Computed values

Gd/Ta co-substituted Pca2₁ Hf0.5Zr0.5O2 (Gd on 6.25% of cation sites, Ta on 6.25% of cation sites), σ = 0, Hf14Zr14Gd2Ta2O64 SQS (one configuration), homogeneous P reversal through P4_2/nmc / r²SCAN+rVV10 (remark: this method missed its lab check; probably an upper bound; real films switch at far lower fields) / Ec,int from the path's maximum slope, forward direction 13.0 MV/cm / intrinsic coercive field from the maximum slope of the switching path, backward 11.7 MV/cm
polar orthorhombic (Pca21) HfO2, (111) thin film, -3% biaxial misfit strain, collective polarization reversal with O²⁻ moving across the cation layers, via space group Pbcm / DFT (LDA) (remark: the same calculation in r2SCAN+rVV10 missed its lab check; real films switch at far lower fields) / Ec,int from the path's maximum slope, forward direction 15.8 MV/cm / intrinsic coercive field from the maximum slope of the switching path, backward 15.9 MV/cm
boron-doped wurtzite AlN (4.17% of cation sites), 0 GPa, one Al46B2N48 quasirandom supercell, spatially uniform +P to −P switching through P6_3/mmc / DFT-PBEsol (remark: the same calculation in r2SCAN+rVV10 missed its lab check; real films switch at far lower fields) / Ec,int from the path's maximum slope, forward direction 29.5 MV/cm / intrinsic coercive field from the maximum slope of the switching path, backward 29.5 MV/cm
polar Pca2₁ phase of ZrO2 with 3.12 cat.% Mg and compensating vacancies on 1.56% of O sites, 0% biaxially strained (111) film, disorder represented by a single Zr31MgO63 SQS, concerted polarization flip along the tetragonal pathway / DFT (LDA) (remark: the same calculation in r2SCAN+rVV10 missed its lab check; real films switch at far lower fields) / Ec,int from the path's maximum slope, forward direction 8.4 MV/cm / intrinsic coercive field from the maximum slope of the switching path, backward 7.2 MV/cm